Computed values

Crystal & Space group & Method & Remark & Highest optical phonon frequency at Γ [cm⁻¹] \\
\hline
thallium niobium tungsten oxide TlNbWO₆ & Imma, No. 74 & r²SCAN & without LO-TO splitting & 961 \\
Ca5Ti2Sb6 & Pbam & r²SCAN & without LO-TO splitting & 287 \\
Ba₂(IO₃)(OH)₃ & P31m, No. 157 & r²SCAN+rVV10 & without LO-TO splitting & 3752 \\
SrCaIBr₃ & Pc, No. 7 & r²SCAN+rVV10 & without LO-TO splitting & 209 \\
copper beryllium arsenide CuBe₄As₃ & Ibca, No. 73 & r²SCAN & without LO-TO splitting & 572 \\
lutetium titanium niobium oxide LuTiNbO₆ & Imm2, No. 44 & HSE06 & without LO-TO splitting & 708 \\
lithium calcium phosphide LiCaP & Pnma, No. 62 & r²SCAN+rVV10 & without LO-TO splitting & 416 \\
K₂Si₃O₇ & R3̄m, No. 166 & r²SCAN & without LO-TO splitting & 1106 \\